First-principles data

Q: What does r2SCAN give for interstitial C at the coincidence interface of RuAl(110) with O-terminated α-quartz SiO2(0001) (1.26 nm² of interface per solute atom, surface cell ratio 10:6, relative rotation 0°, residual SiO2 strain 1.1% / -1%) (remark: not checked against measurements; an idealized interface, with no sites tried inside the SiO2; the partner has distorted; may not be fully relaxed; the host has moments that may be an artifact; the interface was relaxed in a higher electronic state)?
A: The interstitial segregation energy from bulk RuAl at the lowest-energy segregation site (negative if exothermic) is -0.74 eV.